Calculated properties

GGA-PBEsol run on Hf-Zn compound Hf₆Zn₇ (R3̄m, no. 166) finished: lowest q = 0 optical phonon frequency ν_opt (minus sign if imaginary) = 63.74 cm^-1